First-principles data

[r2SCAN ΔSCF on r2SCAN+rVV10 geometries] TiSi2(001) (Strukturbericht C54, clean surface), surface Ti atom (bonded to H and 8 Si; 0.1 Å below the adsorbate-free surface's top heavy atom) beside intact adsorbed W(NtBu)2(NMe2)2, areal coverage of 0.64 per square nanometer (remark: its lab check passed, but had no case like this; the thin slab distorts; the surface is metastable, as it has a lower form; partly dissociated, with a bond stretched by over 18%; its calibration, in a metal, may not carry over; a bond of the surface opens): Ti 2p3/2 binding energy (referenced to the Fermi level, calibrated to one measured line) = 453.58 eV